According to DFT-r2SCAN, Re at the Σ3 (111)[1-10] symmetric tilt grain boundary in bcc Mo (one solute atom per 0.69 nm²) (remark: not checked against measurements) has a free-surface segregation energy from a substitutional site in bulk Mo (negative if bound) (solute at its most stable site on either fracture surface) of -0.27 eV.